MoRh5Zn4 in P4/mmm, no. 123 by r²SCAN -> average Bader volume of Mo 13.5 Å³, average Bader volume of Rh 16.0 Å³, average Bader volume of Zn 10.4 Å³
C10H8N2O8Se2V2 in P-1, no. 2 by r2SCAN+rVV10 -> average Bader volume of N 13.1 Å³, average Bader volume of H 5.9 Å³, average Bader volume of V 8.2 Å³, average Bader volume of C 10.3 Å³, average Bader volume of O 15.8 Å³, average Bader volume of Se 15.7 Å³
SrNi2Zn2 in I4/mmm, no. 139 by r²SCAN -> average Bader volume of Sr 17.7 Å³, average Bader volume of Ni 18.1 Å³, average Bader volume of Zn 16.4 Å³
Mn2V2O7 in P21/c by r2SCAN+U -> average Bader volume of Mn 10.4 Å³, average Bader volume of V 7.2 Å³, average Bader volume of O 14.9 Å³
La10C4I15 in P-1, no. 2 by r2SCAN+rVV10 -> average Bader volume of La 23.7 Å³, average Bader volume of C 16.2 Å³, average Bader volume of I 48.3 Å³
Fe2VAl in Fm-3m by r²SCAN -> average Bader volume of Fe 15.6 Å³, average Bader volume of V 9.2 Å³, average Bader volume of Al 4.8 Å³
C12H11BrO2 in P21 by r2SCAN+rVV10 -> average Bader volume of C 9.8 Å³, average Bader volume of H 6.3 Å³, average Bader volume of O 16.9 Å³, average Bader volume of Br 35.2 Å³
Mg4MnPt5 in P4/mmm, no. 123 by r²SCAN -> average Bader volume of Mg 5.1 Å³, average Bader volume of Mn 10.3 Å³, average Bader volume of Pt 24.5 Å³
MgAl11 in P6/mmm by r²SCAN -> average Bader volume of Mg 6.7 Å³, average Bader volume of Al 17.7 Å³
NaLuMo2O8 in I-4, no. 82 by r²SCAN -> average Bader volume of Na 7.8 Å³, average Bader volume of Lu 11.7 Å³, average Bader volume of Mo 9.5 Å³, average Bader volume of O 13.6 Å³
(H3O)ClO4 in P21/c by r2SCAN+rVV10 -> average Bader volume of H 1.3 Å³, average Bader volume of Cl 5.2 Å³, average Bader volume of O 15.7 Å³
V2Pd9Sb in P4/mmm by r²SCAN -> average Bader volume of V 10.3 Å³, average Bader volume of Pd 16.0 Å³, average Bader volume of Sb 17.0 Å³